DFT results

## CoMnYSi2 (I-4m2)
r2SCAN results
optical absorption per unit volume of a small spherical particle in water between 400 and 700 nm: 15 μm²/μm³
optical absorption per unit volume of a small spherical particle in water between 700 and 1350 nm: 6.0 μm²/μm³

## MnBi6Te10 (R-3m)
r²SCAN+rVV10 results
mean combined spin moment of each Mn atom and the polarization it induces: 5 μB